DD-RSH-CAM predicts that a phosphorus dopant on a bismuth site (PBi) in rhombohedral bismuth telluride (No. 166) (remark: this method missed its lab check) has an only stable charge of 0.00 e.
r²SCAN+rVV10 with HSE06 band edges predicts that a phosphorus dopant on an arsenic site (PAs) in ordered AlSb0.5As0.5 (No. 115) (alloy with ordered site occupancies) has an only stable charge of 0.00 e.